Calculated properties

Ga vacancy near the Al2SiO5/GaN(0001) interface, 6.1 Å into the GaN from interface 1 (Ga-face (0001) GaN against Al2SiO5), site bonded to 4 N by HSE (remark: one site in one model; the defect moves or rebonds away from this site; this method missed its lab check; includes rebonding) → mass-weighted displacement ΔQ between charge states +2 and 0 13.3 amu^½ Å
fluorinated monoclinic HfO2(-111) surface with 18.3 F atoms per nm², recoil ejection of F from the surface, kicked atom F, the highest in the slab, with 1 F-Hf bond to the surface, launched at 25° to the outward surface normal, azimuth random among open directions, cell area 1.31 nm², 0 K by r²SCAN (remark: not checked against measurements) → frozen-geometry removal energy E_rem of neutral F 7.15 eV
VN [P-6m2], Pd migration by the interstitial mechanism by RPBE on r2SCAN geometries (remark: not checked against measurements) → Em (3D) 0.98 eV, formation energy of the highest transition state for Pd migration, referenced to bulk Pd 13.47 eV, energy of the true interstitial relative to the lowest-energy configuration, in which it occupies a host site 0.36 eV, direct interstitial hopping barrier (no intermediate substitutional configuration) 1.52 eV
iridium monosilicide [No. 62], In impurity, chemical potentials bounded by the elemental phases or spontaneous vacancy formation, competing compounds not considered by optB86b-vdW on r2SCAN geometries (remark: not checked against measurements) → equilibrium Ea for interstitial diffusion from the ground-state site, Ir-rich 4.30 eV, equilibrium Ea for interstitial diffusion from the ground-state site, Si-rich 4.48 eV